Simulation summary

Task: estimate the PBEsol result for In2AlN3 (P-3m1) (uniaxial strain ε = -2.4% along [11-20]).
Answer: electron band mass 0.14 m_e